{"compound": "tetragonal InGa2PAs2", "space_group": "No. 119", "system": "(100) face, film 4.0 angstroms in thickness", "method": "HSE06@PBE", "electron affinity [eV]": 3.50}
{"compound": "tetragonal ZrCuSiAs", "space_group": "No. 129", "system": "Cu_As^0, 32-atom cell, μi = μi(pure element)", "method": "MACE-MPA-0 (machine-learned potential)", "energy of formation [eV]": 1.53}
{"compound": "orthorhombic Ca2Mg2CdO5", "space_group": "No. 71", "method": "PBEsol", "E_f [eV per atom]": -2.51}
{"compound": "GaAlNP", "space_group": "P3m1", "system": "(11-20) surface, 7.0 Å film", "method": "r2SCAN", "ionization energy [eV]": 5.43}
{"compound": "cubic TiNbRu2", "space_group": "No. 225", "system": "(110) face, film 8.9 angstroms in thickness", "method": "PBE", "surface energy σ [J/m²]": 2.10}
{"compound": "monoclinic TaVO5", "space_group": "No. 11", "system": "(001) face, film 12.4 angstroms in thickness", "method": "r2SCAN", "mean nearest-neighbour distance [Å]": 1.806, "distance between the top and bottom atomic planes of the slab [Å]": 10.66, "closest atom–atom distance [Å]": 1.599}
{"compound": "hexagonal KMgAs", "space_group": "No. 186", "system": "Sb_Mg, sublattice concentration 1/8", "method": "PBEsol", "length of lattice vector a [Å]": 4.471, "cell parameter along the c axis [Å]": 11.26, "average distance from the impurity site to the 3 nearest atoms [Å]": 2.762, "ΔV/V (per-atom volumes) [%]": 0.359}
{"compound": "triclinic Mg5Zn2O7", "space_group": "No. 2", "system": "H_i^0, 28-site supercell", "method": "PBE", "greatest distance moved by any host atom [Å]": 0.240}